First-principles data

Sc2SbSe (space group #123) | MS-B86bl | DOS near EF (about ±0.2 eV) 0.446 states/eV per atom | average Fermi velocity 5.612 10⁵ m/s
La3Zn (space group #123) | r2SCAN meta-GGA | DOS near EF (about ±0.2 eV) 1.190 states/eV per atom | average Fermi velocity 3.544 10⁵ m/s | directionally averaged bare plasma frequency 4.239 eV | bare in-plane plasma frequency ωp,ab 4.420 eV | ωp ∥ c 3.851 eV | (ρλ)_avg over directions 12.16 10⁻¹⁶ Ω m²
CS2 (space group #64), under 3 GPa pressure | rVV10 | V/N 20.6 Å³ per atom
ordered Sr0.5Ca0.5I2 (space group #10) | r2SCAN+D3(BJ) | minimum optical phonon frequency ω_min at the Γ point (imaginary modes negative) 37.34 cm⁻¹
GaAl2N3 (space group #71), -2.4% [010] uniaxial strain | PET-MAD-S 1.6 (machine-learned potential) | average lattice thermal conductivity at 300 K 21.43 W/(m·K) | average κL at 300 K (isotopically pure) 21.62 W/(m·K)
Nb11Os (space group #71), under 12 GPa pressure | r2SCAN meta-GGA | longest Os bond length in the first coordination shell 2.767 Å | volume change -5.505 %
ordered Cd0.5Zn0.5In2O4 (space group #160), ε_biax = -0.8% in the (0001) plane | r2SCAN meta-GGA (remark: without LO-TO splitting) | highest-frequency Γ mode without LO–TO splitting 642 cm⁻¹
ordered PbSe1.5S0.5 (space group #6) | r2SCAN meta-GGA | formation energy per atom -0.37 eV atom⁻¹
BaSrPdGa (space group #160) | GGA-PBEsol (remark: without LO-TO splitting) | highest-frequency Γ mode without LO–TO splitting 180 cm⁻¹
HfZr2Pt3Ni3Zn3 (space group #44) | r2SCAN meta-GGA | DOS near EF (about ±0.4 eV) 0.600 states/eV per atom | highest zone-center phonon frequency of the computed cell 213.9 cm⁻¹
BaZnOS (space group Cmcm) | DFT-LDA (remark: doubtful: it includes the strain energy of another functional's geometry) | formation energy per atom -2.01 eV atom⁻¹
NbRh2Zn (space group #225) | PET-OMAD-S (machine-learned potential) | V/N 14.4 Å³ per atom